r²SCAN, by a search for non-collinear orders run on Ba1 Ir1 O5 [P-1, no. 2] finished: total magnetic moment allowing for noncollinear order = 0.00 μB per formula unit
r²SCAN+U, by a search for non-collinear orders run on Ca1 Cu3 Li1 O12 Ru3 [R-3, no. 148] finished: total magnetic moment allowing for noncollinear order = 5.97 μB per formula unit